DFT results

chromium zinc gallium carbide Cr4ZnGaC2 (P-6m2), double counting: fixed, kelvin: 600 by r2SCAN+DMFT at 600 K with a fixed double counting => magnetic ions' share of the states at the poorer edge of the gap by DMFT, taken as 0 if there is no gap or a wide band sets it 0.00 %
nickel vanadium sulfide NiV4S8 (C2/m), double counting: following, kelvin: 600 by r2SCAN+DMFT at 600 K => magnetic ions' share of the states at the poorer edge of the gap by DMFT, taken as 0 if there is no gap or a wide band sets it 0.00 %